Calculated properties

At the HSE06+D3 level, Sb₂Se₂Te in R-3m (applied [11-20]–[0001] shear of +3%) shows a calculated band gap of 0.83 eV.
According to PET-OMat-S (machine-learned potential), BeCu2SnSe4 in I-42m (on the lattice of BeCu2SnS4) (remark: without LO-TO splitting) has a top zone-centre optical mode of 643 1/cm.
According to PET-OMat-S (machine-learned potential), ZrTi₂N₃ in P4/mmm has a K0 of 256 GPa.
According to vdW-DF2, WMoPt2 in Pmmm has a formation energy from the elements of -0.15 eV per atom.